Calculated properties

With RPBE on rescaled r2SCAN geometries, we obtain for a freestanding [111]-oriented nanowire, 0.77 nm in diameter, of ScAl [#221] (Al₇Sc₇ per period, 14 atoms in total) (remark: partly reconstructed from the ideal cut) a density of states at the Fermi level of 0.701 states/(eV atom).
Calculations on a free-standing 1.35 nm thick (100) film of HfN [Fm-3m] (6 atomic layers) with DFT-r2SCAN yield a density of states at the Fermi level of 0.250 states/(eV atom).
Calculations on randomly placed In atoms on Si sites in NiSi [Pnma] (3.1 per 100 lattice sites, or 6% of the Si sites) with r2SCAN on PBEsol geometries yield a density of states at the Fermi level of 0.26 states/(eV atom).
Calculations on chlorine atoms randomly occupying tungsten lattice sites in W [#229] (defect-to-lattice-site ratio 6.0:100) with DFT-PBEsol (remark: many defects may have changed form on relaxing) yield a density of states at the Fermi level of 0.46 states/(eV atom).
Calculations on a freestanding [21̄1̄0]-oriented nanowire, 1.16 nm in diameter, of Cu₂Al₃ [#164] (Al₁₈Cu₁₂ per period, 30 atoms in total) with PBEsol on rescaled r2SCAN geometries (remark: functionals differ widely on its moments) yield a density of states at the Fermi level of 0.439 states/(eV atom).
Calculations on silicon atoms randomly occupying aluminum lattice sites in IrAl [#221] (defect-to-lattice-site ratio 6.1:100, corresponding to 12% of the aluminum positions) with DFT-PBEsol (remark: a cell changed shape, which a film might not allow) yield a density of states at the Fermi level of 0.29 states/(eV atom).
With DFT-r2SCAN, we obtain for a free-standing 2.88 nm thick (101) film of Al3Ti [I4/mmm] (D022 structure, 33 atomic layers, both faces Al-terminated and cut 0.87 Å above the next Al layer) a density of states at the Fermi level of 0.366 states/(eV atom).
With RPBE on rescaled r2SCAN geometries, we obtain for a freestanding (100) thin film (t = 1.32 nm) of TaN [#225] (6-layer slab) a density of states at the Fermi level of 0.365 states/(eV atom).
Calculations on antimony atoms randomly occupying aluminum lattice sites in Al₃Sc [#221] (defect-to-lattice-site ratio 2.9:100, corresponding to 4% of the aluminum positions) with r2SCAN on PBEsol geometries yield a density of states at the Fermi level of 0.34 states/(eV atom).
Calculations on randomly placed Zr atoms on Al sites in RuAl [Pm-3m] (2.8 per 100 lattice sites, or 6% of the Al sites) with LDA on PBEsol geometries yield a density of states at the Fermi level of 0.81 states/(eV atom).
Calculations on a freestanding (110) thin film (t = 1.17 nm) of Nb [#229] (5-atomic-layer slab, ordered H adsorption on the top side at a coverage of 6.4 × 10¹⁴ atoms/cm²) with DFT-r2SCAN yield a density of states at the Fermi level (per atom of the conductor) of 1.19 states/(eV atom).
Calculations on a freestanding (101) thin film (t = 0.66 nm) of Ru₂Al₃ [#139] (11 atomic planes thick, aluminum outermost on each side, initially 0.58 Å from the aluminum plane beneath) with PBEsol + non-self-consistent spin-orbit coupling on rescaled r2SCAN geometries yield a density of states at the Fermi level of 0.334 states/(eV atom).
Calculations on W₆₀Si₁₅N₂₅ in amorphous form (liquid-quenched) with r2SCAN on PBEsol geometries (remark: a learned potential made the glass) yield a density of states at the Fermi level of 0.43 states/(eV atom).
With PBEsol on rescaled r2SCAN geometries, we obtain for a freestanding (001) thin film (t = 1.14 nm) of TaP [#109] (8 atomic layers thick, inequivalent surfaces, Ta-terminated top covered by an ordered chlorine overlayer at 9 atoms nm⁻²) a density of states at the Fermi level (per atom of the conductor) of 0.353 states/(eV atom).
Calculations on germanium atoms randomly occupying molybdenum lattice sites in Mo [#229] (defect-to-lattice-site ratio 12.0:100) with DFT-PBEsol yield a density of states at the Fermi level of 0.59 states/(eV atom).
Calculations on hafnium atoms randomly occupying aluminum lattice sites in Al [#225] (defect-to-lattice-site ratio 2.9:100) with DFT-PBEsol yield a density of states at the Fermi level of 0.42 states/(eV atom).
Calculations on a freestanding (011̄2) thin film (t = 0.42 nm) of Pt₂Al₃ [#164] (6-layer slab) with RPBE on rescaled r2SCAN geometries yield a density of states at the Fermi level of 0.464 states/(eV atom).
Calculations on randomly placed Ir atoms on Ru sites in Ru [P63/mmc] (25.0 per 100 lattice sites) with DFT-PBEsol yield a density of states at the Fermi level of 0.70 states/(eV atom).
Calculations on a freestanding (001) thin film (t = 0.79 nm) of W₂N [#141] (atomic layers: 12, termination: W on N (both surfaces), as-cut outer layer spacing: 0.14 Å) with DFT-r2SCAN yield a density of states at the Fermi level of 0.390 states/(eV atom).
With PBEsol + non-self-consistent spin-orbit coupling on rescaled r2SCAN geometries, we obtain for a freestanding [100]-oriented nanowire, 0.47 nm in diameter, of PtAl₂ [#225] (Al₄Pt₂ per period, 6 atoms in total) a density of states at the Fermi level (broadened, with the Fermi level inside its gap) of 0.434 states/(eV atom).
Calculations on a freestanding [001]-oriented nanowire, 0.78 nm in diameter, of TiSi₂ [#63] (Ti₄Si₈ per period, 12 atoms in total) with RPBE on rescaled r2SCAN geometries yield a density of states at the Fermi level of 0.807 states/(eV atom).
Calculations on a freestanding (010) thin film (t = 0.46 nm) of RhSi [#62] (3-layer slab) with PBEsol on rescaled r2SCAN geometries (remark: functionals differ widely on its moments) yield a density of states at the Fermi level of 0.885 states/(eV atom).
With RPBE on rescaled r2SCAN geometries, we obtain for a free-standing 0.8 nm diameter [110] nanowire of Pt2Si [I4/mmm] (18 atoms per repeat, as Pt12Si6) a density of states at the Fermi level of 0.349 states/(eV atom).
Calculations on Ru₂₄Mo₃₆N₄₀ in amorphous form (liquid-quenched) with DFT-PBEsol (remark: a learned potential made the glass) yield a density of states at the Fermi level of 0.56 states/(eV atom).
Calculations on amorphous Ni45Al30N25 (melt-quenched, begun with parallel moments) with LDA on PBEsol geometries (remark: its elements have begun to separate, so it may depend on the cell's size; a learned potential made the glass) yield a density of states at the Fermi level of 0.53 states/(eV atom).
With RPBE on rescaled r2SCAN geometries, we obtain for a free-standing 1.62 nm thick (10-10) film of NbSi2 [P6222] (23 atomic layers, both faces Si-terminated and cut 0.66 Å above the next Si layer) a density of states at the Fermi level of 0.540 states/(eV atom).
Calculations on argon atoms randomly occupying copper lattice sites in Cu [#225] (defect-to-lattice-site ratio 5.8:100) with DFT-PBEsol (remark: the lattice partly rebuilt itself on relaxing; a cell changed shape, which a film might not allow) yield a density of states at the Fermi level of 0.30 states/(eV atom).
Calculations on a freestanding (112) thin film (t = 1.88 nm) of Al₃Hf [#139] (D0₂₂ structure, 8 atomic layers) with PBEsol + non-self-consistent spin-orbit coupling on rescaled r2SCAN geometries yield a density of states at the Fermi level of 0.365 states/(eV atom).
With r2SCAN on PBEsol geometries, we obtain for W₅₄N₃₆O₁₀ in amorphous form (liquid-quenched) (remark: a learned potential made the glass) a density of states at the Fermi level of 0.38 states/(eV atom).
With r2SCAN on PBEsol geometries, we obtain for Ru₆₀Si₁₅O₂₅ in amorphous form (liquid-quenched) (remark: its elements have begun to separate, so it may depend on the cell's size; not fully relaxed; a learned potential made the glass) a density of states at the Fermi level of 0.64 states/(eV atom).
Calculations on rhenium atoms randomly occupying tantalum lattice sites in Ta [#229] (defect-to-lattice-site ratio 12.0:100) with r2SCAN on PBEsol geometries yield a density of states at the Fermi level of 0.97 states/(eV atom).
With DFT-PBEsol, we obtain for C atoms dispersed at random in the lattice interstices of CoSi [#198] (12.0 for every 100 sites of the host lattice, starting from ferromagnetic order) (remark: the interstitials may not be on their most stable site; the lattice partly rebuilt itself on relaxing; a cell changed shape, which a film might not allow; not fully relaxed) a density of states at the Fermi level of 0.42 states/(eV atom).